{"formula": "BaF₅IPb₂", "sg": "P4/nmm", "xc": "r2SCAN+rVV10", "theoretical density [g/cm^3]": 7.21, "energy relative to competing phases [meV/atom]": -43, "E_coh [eV atom⁻¹]": 4.47}
{"formula": "As₂Mg₃Te₂Zn₂", "sg": "P4̄m2", "xc": "r2SCANh", "formation energy from the elements [eV atom⁻¹]": -0.7}
{"formula": "Ru₂Si₂Y", "sg": "I4/mmm", "xc": "PBE", "formation energy from the elements [eV atom⁻¹]": -0.9}
{"formula": "CdO₂₄Sr₃Ta₈", "sg": "P3̄1m", "xc": "HSE06", "theoretical Eg^dir [eV]": 5.58, "theoretical band gap including spin-orbit coupling [eV]": 5.55, "theoretical density [g/cm^3]": 7.22, "energy relative to competing phases [meV/atom]": 19}
{"formula": "AgF₂FeO", "sg": "Imma", "xc": "r2SCAN", "total magnetic moment per atom [Bohr magnetons per atom]": 0.0}
{"formula": "EuCu3O4", "sg": "Pm-3n", "xc": "r2SCAN", "total magnetic moment per atom [Bohr magnetons per atom]": 0.0}
{"formula": "ClFeO₃Sr₂", "sg": "I4mm", "xc": "r2SCAN+U", "formation energy from the elements [eV atom⁻¹]": -2.6}
{"formula": "RbBiO3", "sg": "Pm-3m", "xc": "r2SCAN", "formation energy from the elements [eV atom⁻¹]": -1.2}
{"formula": "CsRbZrF6", "sg": "F-43m", "xc": "r2SCAN", "ion-clamped dielectric constant (r²SCAN)": 1.91}
{"formula": "AlCrFe₂Ge₂", "sg": "Cmmm", "xc": "r2SCAN", "largest local moment [μ_B]": 2.24, "magnetization [T]": 0.77, "magnitude of the spin polarization at the Fermi level [%]": 38, "E(lowest non-FM order) − E(FM) [meV per magnetic atom]": 9}
{"formula": "CoNi2Pt", "sg": "P4/mmm", "xc": "r2SCAN", "mean atomic volume [Å^3/atom]": 12}
{"formula": "RbLaTi2O6", "sg": "Amm2", "xc": "PBEsol", "mean atomic volume [Å^3/atom]": 12}